Computed values

| Crystal | Symmetry | Case | Theory | Remark | Result |
|---|---|---|---|---|---|
| triclinic ordered ZnSi$_{0.5}$Ge$_{0.5}$P$_{1.5}$Sb$_{0.5}$ | P1 | - | PET-OMat-S (machine-learned potential) | - | volume 21.9 Å³/atom |
| (111)-oriented cubic Ga$_2$Ti$_6$O surface | Fm$\bar{3}$m | 9.3 Å film | HSE06 | - | computed band gap 0.00 eV |
| perovskite TiYO$_3$ | - | titanium-site molybdenum, 1 in 8 | PBE0-1/3 | - | computed gap between filled and empty levels 3.957 eV; net spin moment of the cell 10 μB |
| Ba4CaTe5 | R-3m | (11-20) surface, 9.6 Å film | HISS | - | electron affinity 2.23 eV |
| tetragonal SnInNi$_6$ | P4/mmm | neutral vacancy on the nickel sublattice (next to 8 Ni and 4 Sn), 32-atom cell | PBEsol | doubtful | net spin moment of the cell 2.043 μB |
| (101)-oriented tetragonal Mo$_5$W$_4$Zr surface | P4/mmm | 9.3 Å film | HSE06 | - | work function 3.88 eV |
| (101)-oriented tetragonal AlNiNO surface | P4/nmm | 15.6 Å film | HSE06 | - | computed band gap 0.00 eV |
| hexagonal Mn3Ge | P63/mmc | Na substituting for Mn, 1 in 18 | r2SCAN+rVV10 | - | substitution energy 1.35 eV |
| (11$\bar{2}$0)-oriented trigonal Al$_2$CuNi$_2$ surface | P3m1 | 7.9 Å film | vdW-DF2 | doubtful: it includes the strain energy of another functional's geometry | surface energy 1.30 J/m2 |
| cristobalite-type PNO | I2$_1$2$_1$2$_1$ | phosphorus-site antimony, 1 in 12 | vdW-DF-C09 | - | computed widest gap near the Fermi level 3.182 eV; computed gap between filled and empty levels 3.182 eV |
| orthorhombic RuV$_{12}$Ge$_3$ | Pmmm | neutral vacancy on the vanadium sublattice (site 3 of 5), 32-atom cell, from the pure elements | r2SCAN | - | defect formation energy 2.48 eV |
| KNa2P | Pmmn | (100) surface, 14.7 Å film | HSE12 | - | electron affinity 2.69 eV |
| (001)-oriented orthorhombic Ag$_2$SrGeS$_4$ surface | I222 | 3.8 Å film | HISS+SOC | - | electron affinity 3.19 eV |
| orthorhombic SnAuCa$_4$N$_2$ | Amm2 | - | v2-sregTM | - | density of states within about 0.2 eV of the Fermi level 0.267 states/eV per atom |
| (110)-oriented tetragonal Al$_5$PtRh$_4$ surface | P4/mmm | 4.2 Å film | HSE06 | doubtful: it includes the strain energy of another functional's geometry | surface energy 2.00 J/m2 |
| tetragonal Rh$_2$TaMg | I4/mmm | - | PBEsol | - | elastic constant C13 180.8 GPa; elastic constant C33 269.3 GPa; elastic constant C44 100.7 GPa; Poisson's ratio (Hill average) 0.330; longitudinal speed of sound in a polycrystal 5.231 km/s; transverse speed of sound in a polycrystal 2.638 km/s |